DFT results

LAK with a full core hole on r2SCAN geometries predicts that an O atom (neighbours Zn at 2.00 Å (which has 5 O), In at 2.04 Å (5 O), In at 2.05 Å (5 O)) in reduced-density amorphous InGaZnO4 (ρ = 5.24 g cm⁻³) (quenched, defect-free, sample ID 2, 1 eV broadening applied, energy calibrant: measured ZnO peak) (remark: such values missed their lab check; a learned potential made the glass) has an onset energy of the oxygen K-edge NEXAFS spectrum at the 0.25 Mb level of 531.03 eV, an O K-edge XAS intensity-weighted average energy (IWAE, 528–548 eV) of 538.39 eV, an O K-edge XANES peak energy (peak 1 of 3) of 533.2 eV, an O K-edge XAS peak position (peak 2 of 3) of 536.7 eV and a hν at O K-edge XAS peak 3 of 3 of 541.8 eV.